SCAN+rVV10 run on orthorhombic Cu2MnB4 (Immm) finished: net spin moment = 0.4 Bohr magnetons per atom
DFT (PBEsol) run on tetragonal Co2UGe2 (P4/mmm) (remark: doubtful) finished: net spin moment = 0.3 Bohr magnetons per atom